crystal & space group & case & theory & computed smallest direct gap [eV] & measured \\
\hline
ZnGaInO$_{4}$ & R3m & biaxial ε$_{∥}$ = +0.75%, (0001) plane & HSE03 & 2.549 & unstrained ZnGaInO4 (R-3m): band gap 3.5 eV (single crystal) \\
AlGaCu$_{2}$O$_{4}$ & P-3m1 & biaxial ε$_{∥}$ = +2.4%, (0001) plane & GW (G0W0 from PBE) & 3.123 & - \\